DFT results

According to r2SCAN+rVV10, antipolar orthorhombic (Pbca) ZrO2 with Nd on 6.25% of the cation sites and compensating vacancies on 1.56% of the O sites (clamped to the polar phase's (111) plane at 0% biaxial strain, in its own lowest orientation, one quasi-random Zr30Nd2O63 cell) has an effective number of nearest neighbors of Nd of 6.5, a mean bond distance of Nd to its bonded neighbours of 2.348 angstrom, an effective number of nearest neighbors of Zr of 6.7, a mean bond distance of Zr to its bonded neighbours of 2.148 angstrom, an effective number of nearest neighbors of O of 3.4 and a mean bond distance of O to its bonded neighbours of 2.152 angstrom.